First-principles data

Compound, Symmetry, Theory, Result
AgAl3Na2O6, "C2/c, monoclinic", r²SCAN+D3(BJ), electron effective mass 0.46 mₑ
aluminium tantalate, "Pc, monoclinic", PBEsol, theoretical minimum direct band gap 3.282 eV